Crystal, Space group, Case, Method, Remark, Result
glassy In2O3, -, "O atom (bonded to 3 In; 3.61 Å from the defect) at an O vacancy holding one H (charge +1; as H on metal; the missing O was bonded to 4 In; nearest metals In at 2.0 Å, In at 2.1 Å, In at 2.2 Å, In at 2.9 Å and In at 3.5 Å)", r²SCAN, such values missed their lab check; a learned potential made the glass, quadrupole coupling C_Q of ¹⁷O 5.46 MHz; field-gradient asymmetry η 0.34
restructured form of adsorbate-free C54-TiSi2(001) after adsorbing 15.3 Br per nm², -, A = 1.57 nm² per surface cell, r2SCAN+rVV10, "a lower structure may exist; a rebuilt layer, which a real surface needn't reach; from a provisional projection; r2SCAN+rVV10's magnetism here may be an artefact", mean ICOHP of the intact back bonds to Si before the modification (lifted surface Ti bonded to 4 Br of the added atoms) -2.03 eV; mean ICOHP of the intact back bonds to Si after the modification (lifted surface Ti bonded to 4 Br of the added atoms) -1.37 eV
Cl-doped Σ17(530)[001] symmetric tilt grain boundary in bcc W, -, "occupying W lattice sites, 3.42 solutes per nm²", r²SCAN, the solute changed the boundary's structure, "shortest Cl-W distance 2.42 Å; Bader charge of the Cl solute -0.85 e; expansion normal to the boundary, relative to the clean one 0.03 Å"
amorphous SiO2 with a surface OH density of 4.1 nm⁻², -, "reaction O-H* + O-InCl2* → (O)2InCl* + HCl (later ligand exchange; following O-H* + InCl3 → O-InCl2* + HCl; the grafted In is bonded to one O and one OH of the surface), lateral cell size 1.45 nm²", transition-state theory on rev-vdW-DF2//r2SCAN+rVV10, r2SCAN+rVV10 missed its lab check on barriers; may be largely strain; one patch of a glass that a learned potential made; the products lie above the transition state; the saddle may be that of another motion, log10 of the rate constant of crossing the barrier in s⁻¹ (100 °C) -4.4; log10 of the rate constant of crossing the barrier in s⁻¹ (200 °C) -0.6; log10 of the rate constant of crossing the barrier in s⁻¹ (300 °C) 1.9; log10 of the rate constant of crossing the barrier in s⁻¹ (400 °C) 3.7
a-Ga-Zn-O (cation ratio Ga:Zn = 5:1), -, "O atom (bonded to 3 Ga at 1.84 to 1.97 Å), defect-free, melt-quenched sample 3", r²SCAN, such values missed their lab check; a learned potential made the glass, quadrupole coupling C_Q of ¹⁷O 5.68 MHz; field-gradient asymmetry η 0.30
interstitial O near the a-ZrO2/a-Al2O3 interface, -, "d = 2.6 Å from interface 2 into a-Al2O3, first shell: 2 Al / 1 O (charge +2), 3 Al (charge -2)", HSE, one site in one model; a metastable level; the defect moves or rebonds away from this site; its depth differs with its charge; this method missed its lab check; includes rebonding, mass-weighted displacement ΔQ between the charge states (0/-1) 12.0 amu^½ Å
diamond (C), -, "complex formed by Si at a substitutional site and S at a substitutional site (SiC–SC), charge -1, spin 1/2, about Cs symmetry, nucleus: S with 3 C at 1.72 to 1.97 Å and 1 Si at 1.93 Å, part of the defect, 1.97 Å from the atom with the most spin", HSE, the isotropic part lacks core polarization, principal ³³S hyperfine value (smallest in size) 129 MHz; principal ³³S hyperfine value (middle in size) 131 MHz; principal ³³S hyperfine value (largest in size) 203 MHz
bixbyite Sc2O3, -, "vacancy on the O sublattice (VO), net magnetization 1 μB (q = +1), 0 μB (q = 0)", HISS, such values missed their lab check, emission width at 0 K (electron capture at charge +1) 0.54 eV; emission width at 0 K (hole capture at charge 0) 0.57 eV
the gas-phase dissociative ionization e⁻ + La(OAc)3 → La(OAc)2⁺ + OAc + 2 e⁻, -, -, ωB97M-V//ωB97X-D3(BJ), not checked against measurements, thermochemical threshold energy at 0 K 10.92 eV
β-Ga2O3, C2/m, "Os-for-Ga substitution (OsGa), on Ga bonded to 6 O at 2.00 Å on average, magnetization 2 μB per cell at charge +1 and 1 μB per cell at charge 0", DD-r2SCAN, the host also self-traps holes; such values missed their lab check, emission width at 0 K (hole capture at charge 0) 0.55 eV
4H-SiC, -, "interstitial W (W_i), 4H structure, charge-neutral", HSE06 (partly with r2SCAN force constants) + T-matrix, "not checked against measurements; from a small supercell, whose images affect the defect strongly", "lowest resonant phonon-scattering frequency (sharp or broad, from the scattering phase shifts) 4.4 THz"
MoSi2, I4/mmm, Rh-for-Mo substitution (RhMo), PBEsol on r2SCAN geometries, not checked against measurements; may not be converged with the cell's size, solution energy (against bulk Rh and bulk Mo) 1.04 eV
wurtzite AlN, P63mc, "O on N's site next to S on N's site, charge +1, spin 1/2, about C1 symmetry, nucleus: Al with 4 N at 1.87 to 1.89 Å, 5.01 Å from the atom with the most spin", r2SCAN on HSE06 geometries, this charge is never the stable one; the isotropic part lacks core polarization, isotropic ²⁷Al hyperfine coupling a 34.3 MHz; axial ²⁷Al hyperfine coupling b (A∥ = a + 2b) 1.86 MHz
bilayer of SnSSe (Se-Sn-S from the bottom) on SnSe2 in AbC CaB stacking, -, "site letters run upward, cations lowercase and anions uppercase, layers constrained to equal in-plane lattice constants", HSE06-D3(BJ) on r2SCAN+rVV10 geometries, not checked against measurements, electrostatic potential step (vacuum above minus below) -311.8 mV
a-In-Ga-O (cation ratio In:Ga = 1:5), -, "In atom (bonded to 6 O; 3.68 Å from the defect) at an O vacancy holding one H (charge +1; as H on metal; the missing O was bonded to 3 Ga; nearest metals Ga at 1.7 Å, Ga at 2.1 Å, Ga at 2.2 Å, Ga at 3.4 Å and Ga at 3.6 Å)", r²SCAN, "such values missed their lab check, which had only other elements; a learned potential made the glass; the structure isn't a minimum in HSE06", quadrupole coupling C_Q of ¹¹⁵In 92 MHz; field-gradient asymmetry η 0.72
V_Ga close to the interface of Al2O3 on the Ga-terminated (001) face of GaAs, -, "3.2 Å into the GaAs from interface 1, the upper cation-terminated (001) face of GaAs against Al2O3, at a site bonded to 4 As, Fermi level at the VBM of GaAs, against α-Ga", HSE, one site in one model; includes a wider rearrangement of the stack; the defect moves or rebonds away from this site; not converged with the cell's size; a hybrid's energy for a metal is a doubtful reference; not checked against measurements, formation energy (charge +3) 0.86 eV; formation energy (charge +2) 1.18 eV; formation energy (charge +1) 1.32 eV
gaseous SeCl(NMe2), -, name: chloro(dimethylamido)selenium, G0W0@ωB97X-D3(BJ)//ωB97X-D3(BJ), -, "binding energy of occupied level 7 (counted from the highest, with levels of like energy grouped) 13.9 eV; binding energy of occupied level 8 (counted from the highest, with levels of like energy grouped) 14.5 eV; binding energy of occupied level 9 (counted from the highest, with levels of like energy grouped) 16.0 eV; binding energy of occupied level 10 (counted from the highest, with levels of like energy grouped) 16.3 eV; binding energy of occupied level 11 (counted from the highest, with levels of like energy grouped) 19.7 eV"
BN, F-43m, "interstitial H next to interstitial H, charge 0, C3v symmetry", HSE06 at r2SCAN's lattice, -, bond length H-N (at the defect) 0.983 Å; distance H···N (to the nearest acceptor that the defect's H nearest to N faces) 2.037 Å; bond length H-B (the shortest at the defect) 1.091 Å
a-Al2O3/β-Ga2O3(-201), -, Al atom (bonded to 5 O at 1.77 to 1.91 Å; 1.7 Å from the defect's centre; 4.1 Å into the amorphous Al2O3 from the interface) at an O vacancy (charge +2; 2.6 Å into the amorphous Al2O3 from the interface) in a stack, PBEsol ΔSCF on HSE06 geometries, atoms' shifts narrowly missed their lab check; one small model of the interface; the glass has partly ordered; includes a wider rearrangement of the stack; the frozen core made Al's shifts 12% off in test molecules, core-level Al 2p binding-energy shift (relative to the same atom without the defect) 1.09 eV; initial-state part of the Al 2p shift (relative to the same atom without the defect) 1.06 eV; final-state (screening) part of the Al 2p shift (relative to the same atom without the defect) 0.03 eV
α-quartz GeO2, -, "P-for-Ge substitution (PGe), net magnetization 1 μB (q = 0), 0 μB (q = -1)", HSE, one charge is never the lowest (negative U); such values missed their lab check, "relaxation energy (charge 0, from the geometry of charge -1) 1.26 eV; Huang Rhys factor (charge 0, from the geometry of charge -1) 44; effective phonon energy (charge 0, along the 0/-1 configuration coordinate) 24 meV; relaxation energy (charge -1, from the geometry of charge 0) 1.25 eV; Huang Rhys factor (charge -1, from the geometry of charge 0) 42; effective phonon energy (charge -1, along the 0/-1 configuration coordinate) 25 meV"
Ti(HI)(NH)I3* dissociation into Ti(NH)I3* and HI* on the N/Ti-terminated TiN(100) surface, -, -, harmonic transition-state theory on r2SCAN+rVV10//rev-vdW-DF2, the same calculation in rev-vdW-DF2 missed its lab check on barriers; a lower minimum than the products' lies just after the saddle, "log10 of the backward rate constant in s⁻¹ (300 °C, per site at unit coverages) 11.2"
HfO2, Pca21, "F on O's site next to Mg on Hf's site, in its lowest form at each charge", DD-r2SCAN, not checked against measurements, "relaxation volume (charge -3, Fermi level at the valence band top) 6.6 Å³; relaxation volume (charge -3, Fermi level at the conduction band bottom) 1.1 Å³; slope of the formation energy with tensile biaxial strain in the (001) plane (charge -3, Fermi level at the valence band top) -1 meV/%; slope of the formation energy with tensile strain under uniaxial stress along [100] (charge -3, Fermi level at the valence band top) 46 meV/%"
Nb, Im-3m, "isolated 3.99 nm thick (110) slab, number of atomic layers N = 17", RPBE on rescaled r2SCAN geometries, a lower magnetic state may have been missed, density of states at the Fermi level 1.49 states/(eV atom)
a-In-Zn-O (cation ratio In:Zn = 2:1), -, "In atom (with a share of the trapped electrons; neighbours O at 2.09, 2.14, 2.17 and 2.31 Å; nearest metal In at 2.83 Å; 2.7 Å from the defect) at interstitial H (charge -1; as a hydroxyl; nearest metals Zn at 2.4 Å, In at 2.6 Å, In at 2.7 Å, Zn at 2.8 Å and In at 2.9 Å)", r2SCAN ΔSCF, "not checked against measurements; a learned potential made the glass; it may ionize in a larger cell; metals trap two of the electrons, and in HSE06 such forms are almost never as stable as charge +1; includes a lasting rearrangement of the glass; without the cell's charged background, about 0.2 eV higher per unit of positive charge", core-level In 3d binding-energy shift (relative to its element's mean in the defect-free film) -0.36 eV
Mn in the Σ5 (001) twist grain boundary of BCC Mo, -, one impurity atom per 0.99 nm², r²SCAN, not checked against measurements, free-surface segregation energy from a substitutional site in bulk Mo (negative if bound) (solute at its most stable site on either fracture surface) -1.18 eV
Si(CH3)F2-OSiH3 cluster (model of a low-k organosilicate) at the second transition state of aqueous Si-O cleavage by OH⁻, -, "3 further explicit waters, etchant at 1 mol/L, associative path; at this point: Si-O breaks", ωB97M-V/SMD//B3LYP-D4, -, Si-O Wiberg bond order (bond to the leaving group) 0.10; intrinsic atomic orbital charge on the central Si 1.92 e; intrinsic atomic orbital charge on the leaving O -1.04 e
the aqueous equilibrium [VO2(OH)2]⁻ + C6H8O7 ⇌ [VO(C6H5O7)(OH)(H2O)]⁻ + H2O, -, "ligand, in any protonation state: citrate", PBE0-D3(BJ)/SMD//B3LYP-D4 with no outer waters, "not checked against measurements, and ωB97M-V/SMD's mean absolute error on binding constants is 9.3 log units", log10 of the equilibrium constant at 25 °C 3.7
gallium vacancy near the interface of HfO2 with the (0001) surface of GaN, -, "GaN side of interface 1, the Ga-face (0001) of GaN facing HfO2, 6.1 Å in, 4 N neighbours", HSE, one site in one model; this method missed its lab check, transition level above valence band of GaN (0/-1) 1.34 eV; transition level below conduction band of GaN (0/-1) 1.87 eV; transition level above valence band of amorphous HfO2 (0/-1) 2.46 eV; transition level below conduction band of amorphous HfO2 (0/-1) 3.09 eV
orthorhombic GeSe, -, Ta-for-Ge substitution (TaGe), r2SCAN+rVV10 with HSE06 band edges, "unreliable, as a larger cell changes the relaxation energy greatly", relaxation energy (electron capture at charge +1) 0.53 eV
bilayer of GaSe-type GaInS2 (S-In-Ga-S from the bottom) on GaSe-type GaInS2 (S-Ga-In-S from the bottom) with its upper layer shifted 1/6 of the cell's long diagonal from AbbA AbbA stacking, -, "sites lettered from the bottom, anions in capitals, AbbA BccB is at 1/3", r2SCAN+rVV10, not checked against measurements, energy relative to AbbA BccB stacking 42.83 meV per unit cell; interlayer spacing between the facing atomic planes 3.443 Å; electrostatic potential step (vacuum above minus below) 1.3 mV
reaction Ti(N(CH3)2)2Cl2* → Ti(CH3NCH2)(N(CH3)2)Cl2* + H* on Al-terminated γ-TiAl(110) precovered with 3.7 CH3CH(CH2)CH3 per nm², -, lateral cell area: 1.37 nm², harmonic transition-state theory on r2SCAN+rVV10//rev-vdW-DF2, "the same calculation in rev-vdW-DF2 missed its lab check on clean surfaces' barriers; the barrier may be too high, as the path starts above the reactants' lowest state; the surface itself rearranges; the energy of spin polarization is rev-vdW-DF2's; the layer rearranges into a higher form than its reference, and a lower one may exist; may include a further rebuilding of the surface; the slab's lower magnetic state isn't used; may be too fast, as any rise to the separated fragments isn't counted", "log10 of the reaction probability per collision from the gas (300 °C, if the layer doesn't block it) -18.6"
F replacing one Se atom in isolated 1L puckered SnSe, -, -, r2SCAN+rVV10, not checked against measurements, formation energy when neutral (from F2 gas and solid Se) -1.52 eV